HSE06+rVV10 on r2SCAN+rVV10 geometries predicts that lone Rh atom on a substrate-free pristine hexagonal bilayer SiO2 membrane (adsorption site, 84-atom periodic sheet) has an energy of the highest occupied state referenced to the atom-side vacuum level of -4.47 eV and an E_LUMO vs. vacuum level on the side with the atom of -2.47 eV.
transition-state theory on r2SCAN+rVV10 gives the etch step (*O)3SiF + H2S(g) → (*O)2SiF(SH) + *OH (H2S breaking the Si-O back bond) on α-cristobalite SiO2 cut along the (101) plane and hydroxylated to 4.9 Q³ Si–OH groups per nm² (A_cell = 1.63 nm²) (remark: this method missed its lab check on barriers) a log10 reaction rate (s⁻¹ per free site, from gas, 1 Torr, 25 °C) of -23.0, a log10 reaction rate (s⁻¹ per free site, from gas, 1 Torr, 250 °C) of -12.3, a log10 reaction rate (s⁻¹ per free site, from gas, 1 Torr, 600 °C) of -6.5, a base-10 logarithm of the first-order rate constant in s⁻¹ for reaction of the adsorbed reactant at 25 °C of -20.3, a base-10 logarithm of the first-order rate constant in s⁻¹ for reaction of the adsorbed reactant at 250 °C of -6.6 and a base-10 logarithm of the first-order rate constant in s⁻¹ for reaction of the adsorbed reactant at 600 °C of 0.6.
PBE0-D3(BJ)//ωB97X-D3(BJ) predicts that the initial complex of RhF6 with AlH(CH3)2 on the gas-phase ligand-exchange pathway to RhHF5 + Al(CH3)2F (spin-3/2 state) (remark: not checked against measurements) has a H_rel (298 K, separated reactants as zero) of -343.8 kJ mol⁻¹.
LAK predicts that Ge6 Mg1 Ni6 [P6/mmm] (structure optimized with r2SCAN) has a resistivity–mean free path product for transport along a, constant-λ approximation of 20.2 ×10⁻¹⁶ Ω m², a resistivity–mean free path product for transport along c, constant-λ approximation of 8.28 ×10⁻¹⁶ Ω m² and a ρλ product (constant mean free path, from the direction-averaged conductivity) of 13.7 ×10⁻¹⁶ Ω m².
r2SCAN-D4//ωB97X-D3(BJ) gives the gas-phase dissociative ionization e⁻ + Rh(PMe3) → Rh⁺ + PMe3 + 2 e⁻ (remark: not checked against measurements; an atom's spin-orbit lowering may be too small) a 0 K thermochemical limit for the reaction of 9.99 eV.
rev-vdW-DF2 predicts that SiHCl2 on Cp-covered NiSi(111) (mixed Ni/Si termination, initially 1.9 Cp ligands per nm²) (slab cell with a surface area of 1.54 nm²) has a minimum Si(ads)-Si(surf) bond distance of 2.35 Å, a d_max(Cl-Si) within the adsorbate of 2.11 Å and a length of the Si–H bond in the adsorbed state of 1.49 Å.
B3LYP-D4/C-PCM with no outer waters gives aqueous [Cu(CH2N5)(OH)]⁻ (linear, singlet, ligand bound by 1 ring N; ligand, in any protonation state: 5-aminotetrazolate) a highest ν_harm of 3800 cm^-1.
HSE06 on r2SCAN+rVV10 geometries predicts that planar-constrained hexagonal h-Al0.75Sc0.25N with 8.33% of the cations replaced by La (epitaxially strained to the (0001) plane of the wurtzite phase at +3% biaxial strain, single Al32Sc12La4N48 SQS) (remark: not checked against measurements) has a top of the valence band relative to that in the wurtzite film after aligning at the anion sites of 0.72 eV and a CBM relative to the wurtzite film's CBM (anion-aligned) of -0.33 eV.
PBEsol (partly with r2SCAN force constants) + T-matrix and Boltzmann transport gives the point defect B_{i} in magnesium oxide (MgO) (N_defect = 1e20 cm^-3, charge state +3, free-carrier scattering omitted) (remark: the same calculation in r2SCAN missed its lab check on dopants that give free carriers; the defect's scattering is probably a little low) a k_L (T = 200 K) of 49.8 W/m·K, a k_L (T = 400 K) of 27.7 W/m·K and a k_L (T = 600 K) of 19.1 W/m·K.
optB88-vdW//rev-vdW-DF2 gives the reaction AlHF2* → AlHF* + F* on W(110) (remark: the same calculation in rev-vdW-DF2 missed its lab check) an activation energy from the adsorbed reactant of 0.58 eV and an energy of the activated complex relative to the reactant in the gas phase of -1.87 eV.
ωB97X-D3(BJ) gives gaseous Zn(OtBu) (name: (tert-butoxo)zinc) a Hirshfeld charge q(Zn) of 0.33 e, a q_Hirshfeld(OtBu) of -0.33 e, a net Hirshfeld spin population at the Zn site of 0.85 and a net spin population on the t-butoxy moiety from Hirshfeld partitioning of 0.15.
rev-vdW-DF2 predicts that SiH3CH3 on Si-terminated CoSi2(111) (remark: this method missed its lab check on binding energies) has an adsorption free energy in the harmonic approximation at 200 °C and 10 Pa of 0.77 eV, an adsorption free energy in the harmonic approximation at 300 °C and 10 Pa of 0.97 eV and an adsorption free energy in the harmonic approximation at 400 °C and 10 Pa of 1.17 eV.
RPBE + dilute-defect thermodynamics gives the point defect V_{Si} in hafnium monosilicide (HfSi) [Pnma] (remark: not checked against measurements) an effective E_f of the defect in stoichiometric material at low T of 1.95 eV.
r2SCAN+rVV10 predicts that one Co atom on free-standing monolayer 1H-MoSe2 with two neighbouring empty Se columns (at the transition state for passing through) has a ΔE_def(sheet) of 1.72 eV.
DD-PBE0 predicts that a single O2 molecule in an interstitial position in amorphous InGaZnO4 cooled from the melt at 270 K/ps (Fermi energy at the conduction band edge, relative to gaseous O2) (remark: a learned potential made the glass; not checked against measurements, and a related check on crystals missed; without dispersion) has a standard deviation σ of ΔE_f(q = 0) over sites adjoining voids of 0.38 eV, a standard deviation σ of ΔE_f(q = -1) over sites adjoining voids of 0.26 eV and a standard deviation σ of ΔE_f(q = -2) over sites adjoining voids of 0.37 eV.
r2SCAN-D4//ωB97X-D3(BJ) predicts that the gas-phase dissociative electron attachment e⁻ + InH(NH3) → InH⁻ + NH3 (remark: not checked against measurements) has a 0 K thermochemical limit for the reaction of -0.04 eV.